Simulation summary

With optPBE-vdW, we obtain for a Pb_Y center in rhombohedral YScAl2N4 (space group R3m) (1 in 4) a total magnetic moment per cell of 0.905 μ_B and a largest atomic spin magnetic moment of 0.160 μ_B.
Calculations on Ge substituting for As (site 1 of 2) in Ba8AgAs5 (space group I-4) (10% Ge) with r2SCAN yield a total magnetic moment per cell of 1 μ_B.
With r2SCAN, we obtain for a neutral V_Hf center in trigonal Ba3Hf2MnO9 (space group P-3m1) (30-atom cell) (remark: doubtful: the moment doesn't fit the electron count, so bands are partly filled on this k-mesh) a total magnetic moment per cell of 5.4 μ_B and a largest atomic spin magnetic moment of 2.739 μ_B.
Calculations on a Pb_Ga center (site 3 of 8) in triclinic ordered GaTe0.5Se0.375S0.125 (space group P1) (1 in 16) with PBEsol+D3 (remark: doubtful: the moment doesn't fit the electron count, so bands are partly filled on this k-mesh) yield a total magnetic moment per cell of 0.575 μ_B and a largest atomic spin magnetic moment of 0.077 μ_B.
With r2SCAN+rVV10, we obtain for a Cr_V center in monoclinic MgV2P2O10 (space group C2/m) (1 in 6) a total magnetic moment per cell of 7 μ_B and a largest atomic spin magnetic moment of 1.656 μ_B.
With revTPSS, we obtain for a neutral V_Mg center in tetragonal FrLiMgTe2 (space group I-4m2) (25-atom cell) a total magnetic moment per cell of 2 μ_B and a largest atomic spin magnetic moment of 0.214 μ_B.
Calculations on a Nb_Si center in monoclinic La2SiO5 (space group P21/c) (1 in 4) with r2SCAN yield a total magnetic moment per cell of 1 μ_B and a largest atomic spin magnetic moment of 0.317 μ_B.
With PBEsol, we obtain for a Fe_Mn center in hexagonal K6MnTe4 (space group P63mc) (1 in 4) a total magnetic moment per cell of 19 μ_B and a largest atomic spin magnetic moment of 4.271 μ_B.
With SOGGA11, we obtain for a neutral V_Cs center in tetragonal Cs2TaOCl5 (space group I4mm) (36-atom cell) a total magnetic moment per cell of 0.999 μ_B and a largest atomic spin magnetic moment of 0.155 μ_B.
Calculations on a P_Si center (site 1 of 3) in monoclinic SiO2 (space group C2/m) (1 in 12) with PBEsol yield a total magnetic moment per cell of 1 μ_B and a largest atomic spin magnetic moment of 0.121 μ_B.
With r2SCAN+rVV10, we obtain for a Fe_Mn center (site 1 of 2) in orthorhombic Cs2Mn3Se4 (space group Ibam) (1 in 12) (remark: not the ground state) a total magnetic moment per cell of 59 μ_B and a largest atomic spin magnetic moment of 4.505 μ_B.
Calculations on an As_Fe center (next to 4 Fe and 4 Ga) in D03 Fe3Ga (space group Fm-3m) (1 in 24) with PBEsol (remark: doubtful) yield a total magnetic moment per cell of 46.26 μ_B.
Calculations on a neutral V_Ni center (site 1 of 2) in triclinic AgNiSO4F (space group P-1) (32-atom cell) with r2SCAN yield a total magnetic moment per cell of 4 μ_B and a largest atomic spin magnetic moment of 1.778 μ_B.
With LDA, we obtain for a Ti_Bi center (next to 3 S and 3 Te) in rhombohedral Bi2S2Te (space group R3m) (1 in 14) (remark: doubtful: the moment doesn't fit the electron count, so bands are partly filled on this k-mesh) a total magnetic moment per cell of 0.501 μ_B and a largest atomic spin magnetic moment of 0.355 μ_B.
Calculations on a Sn_Al center (site 5 of 8) in trigonal ordered AlP0.5As0.5 (space group P3m1) (1 in 32) with PBEsol (remark: doubtful: the moment doesn't fit the electron count, so bands are partly filled on this k-mesh) yield a total magnetic moment per cell of 0.556 μ_B and a largest atomic spin magnetic moment of 0.071 μ_B.
Calculations on a neutral V_H center (site 4 of 4) in triclinic H4MnPO5F (space group P-1) (24-atom cell) with LDA+U yield a total magnetic moment per cell of 9 μ_B and a largest atomic spin magnetic moment of 4.653 μ_B.
With TASK, we obtain for a Cd_V center in monoclinic LaVO4 (1 in 4) a total magnetic moment per cell of 1 μ_B and a largest atomic spin magnetic moment of 0.757 μ_B.
With optB88-vdW, we obtain for Mg substituting for Li in Li2VGeO5 (space group P4/nmm) (25% Mg) a total magnetic moment per cell of 3 μ_B and a largest atomic spin magnetic moment of 1.390 μ_B.
With AK13, we obtain for an I_Se center in tetragonal AgAlSnSe4 (space group I-4) (1 in 20) a total magnetic moment per cell of 1 μ_B and a largest atomic spin magnetic moment of 0.275 μ_B.
Calculations on Mg substituting for Sc in ScRh3C (space group Pm-3m) (1 in 8) with r2SCAN+D3(BJ)-ATM (remark: doubtful) yield a total magnetic moment per cell of 0.000 μ_B and a largest atomic spin magnetic moment of 0.000 μ_B.
Calculations on a neutral Cd vacancy (site 4 of 5) in Cd5ZnS4Se2 (space group Cm) (24-atom cell) with HSE06 (remark: doubtful) yield a total magnetic moment per cell of 2 μ_B.
With r2SCAN+D3(BJ), we obtain for a neutral Al_Sb center (site 1 of 2) in rhombohedral ordered AlP0.5Sb0.5 (space group R3m) (72-atom cell) (remark: doubtful) a total magnetic moment per cell of 0.500 μ_B and a largest atomic spin magnetic moment of 0.078 μ_B.
With PBEsol, we obtain for a Ge_Bi center in monoclinic PbBiO2Cl (space group P21/m) (1 in 8) (remark: doubtful: it relaxed to a cell whose proportions differ from the given one's by over 8%) a total magnetic moment per cell of 1 μ_B and a largest atomic spin magnetic moment of 0.175 μ_B.
Calculations on a neutral K vacancy (site 2 of 3) in CsK3Au2Sb2 (space group Pm) (32-atom cell) with r2SCAN yield a total magnetic moment per cell of 0.998 μ_B and a largest atomic spin magnetic moment of 0.081 μ_B.